Calculated properties

We ran DFT-LDA on an In_Al center in orthorhombic AlBP2 (#31) (1/8 substitution) (remark: doubtful: it includes the strain energy of another functional's geometry) and found that its substitution energy E_sub is 1.2 eV. When an Al_Ni center in orthorhombic nickel monosilicide (NiSi) (#59) (1/16 substitution) is calculated with WC (remark: doubtful: it includes the strain energy of another functional's geometry), the substitution energy E_sub is 2.3 eV. We ran BEEF-vdW on a Pb_Ti center (next to 10 Pd and 4 Ti) in tetragonal Ti3Pd5 (#123) (1/12 substitution) (remark: doubtful: it includes the strain energy of another functional's geometry) and found that its substitution energy E_sub is 1.5 eV. We ran PET-OMat-S (machine-learned potential) on Nb substituting for Mo in V2MoCr (Fm-3m) (1 in 8) and found that its substitution energy E_sub is 0.6 eV. We ran r2SCAN meta-GGA on Mo substituting for Nb in InNbO4 (P2/c) (1 in 4) and found that its substitution energy E_sub is 3.4 eV. When a Na_Hf center (site 3 of 3) in triclinic Hf5Ti2C7 (#2) (1/10 substitution) is calculated with BLYP (remark: doubtful: it includes the strain energy of another functional's geometry), the substitution energy E_sub is 6.2 eV. We ran BLYP on a Fe_Pt center in monoclinic CsHPtF6 (#5) (1/4 substitution) (remark: doubtful: it includes the strain energy of another functional's geometry) and found that its substitution energy E_sub is -3.4 eV. When a Cl_Te center (next to 5 Pb and 1 Sn) in rhombohedral Pb6SnTe7 (#148) (1/14 substitution) is calculated with rVV10 (remark: doubtful: it includes the strain energy of another functional's geometry), the substitution energy E_sub is -0.9 eV. When a Hg_Ga center (site 4 of 6) in monoclinic Ga3AlN3As (#6) (1/12 substitution) is calculated with r²SCAN+SOC (remark: doubtful: it includes the strain energy of another functional's geometry), the substitution energy E_sub is 1.4 eV. When a Pb_As center in a sheet of SnAsTe3 (1/7 substitution) is calculated with PET-OMat-S (machine-learned potential), the substitution energy E_sub is -0.5 eV. We ran DFT (PBEsol) on an Al_Ge center (site 3 of 3) in orthorhombic ordered Ge0.75Si0.25 (#26) (1/24 substitution) and found that its substitution energy E_sub is 0.5 eV. We ran SCAN+rVV10 on a B_S center (4-fold site) in Chevrel-phase Mo3S4 (1/16 substitution) (remark: doubtful: it includes the strain energy of another functional's geometry) and found that its substitution energy E_sub is 3.5 eV. We ran r2SCAN meta-GGA on a Si_Al center in tetragonal Ca2AlO4 (#139) (1/5 substitution) (remark: doubtful) and found that its substitution energy E_sub is -1.9 eV. We ran SOGGA on a Mg_Ga center (site 3 of 5) in triclinic In2Ga5P3Sb4 (#1) (1/15 substitution) (remark: doubtful: it includes the strain energy of another functional's geometry) and found that its substitution energy E_sub is 0.5 eV. We ran r2SCAN meta-GGA on a P_S center in monoclinic Cu2Al2STe3 (#5) (1/4 substitution) and found that its substitution energy E_sub is 1.4 eV. We ran DFT (PBEsol) on Ni substituting for Pt (14-fold site) in CaSc2Pt3 (P4/mmm) (1 in 12) and found that its substitution energy E_sub is 1.5 eV. When Ca substituting for La (next to 4 Pd and 8 Si) in La2PdSi3 (Fmmm) (1 in 8) is calculated with DFT (PBEsol), the substitution energy E_sub is 0.7 eV. We ran r2SCAN meta-GGA on a Mn_Si center (site 1 of 3) in cubic Fe11Si5 (#221) (1/10 substitution) (remark: doubtful: it includes the strain energy of another functional's geometry) and found that its substitution energy E_sub is 0.1 eV. When a Fe_Pt center in A15 Mo3Pt (1/8 substitution) is calculated with r2SCAN meta-GGA, the substitution energy E_sub is 0.6 eV. We ran DFT (PBEsol) on a Ga_B center (9-fold site) in orthorhombic Fe3B4 (#71) (1/20 substitution) and found that its substitution energy E_sub is 2.5 eV. We ran DFT-LDA on Se substituting for Te (next to 3 Sb) in BiSb2Te3 (P-3m1) (1 in 24) (remark: doubtful: it includes the strain energy of another functional's geometry) and found that its substitution energy E_sub is -0.1 eV. We ran DFT-LDA on a Bi_Ge center (next to 1 Ge and 4 Rh) in orthorhombic Y2IrRh3Ge4 (#21) (1/12 substitution) (remark: doubtful: it includes the strain energy of another functional's geometry) and found that its substitution energy E_sub is 2.0 eV. We ran MACE-MPA-0 (machine-learned potential) on Zn substituting for Ga in ScIrGa (Pnma) (1 in 8) and found that its substitution energy E_sub is 0.6 eV. We ran r²SCAN+D3(BJ) on a Bi_Ge center in hexagonal Hf3Ti2Ge3 (#193) (1/12 substitution) and found that its substitution energy E_sub is 2.0 eV. When Ta substituting for Sc in rock-salt ScSe (Fm-3m) (1 in 16) is calculated with r2SCAN meta-GGA (remark: doubtful), the substitution energy E_sub is 3.6 eV. When Hf substituting for Gd in Gd2Ti2O7 (Fd-3m) (1 in 8) is calculated with DFT (PBEsol), the substitution energy E_sub is 1.2 eV. We ran r2SCAN meta-GGA on a C_O center (next to 2 Sn) in lanthanum stannate pyrochlore (1/28 substitution) and found that its substitution energy E_sub is 8.1 eV. We ran GAM on a Cu_Ir center (site 1 of 3) in monoclinic Ir3PtGe4 (#6) (1/12 substitution) and found that its substitution energy E_sub is 0.8 eV. We ran r²SCAN+D3(BJ) on a Cl_Te center (site 3 of 3) in monoclinic gallium telluride (#12) (1/18 substitution) (remark: doubtful) and found that its substitution energy E_sub is 0.5 eV. When Ni substituting for V (7-fold site) in V5S4 (I4/m) (1 in 15) is calculated with r2SCAN meta-GGA, the substitution energy E_sub is 1.3 eV. We ran r2SCAN meta-GGA on a Zn_Ir center in trigonal Y3Ir2AgIn3 (#157) (1/6 substitution) and found that its substitution energy E_sub is 0.4 eV. When a Cu_Pd center in tetragonal Nb6VPd (#139) (1/4 substitution) is calculated with N12 (remark: doubtful: it includes the strain energy of another functional's geometry), the substitution energy E_sub is 1.0 eV.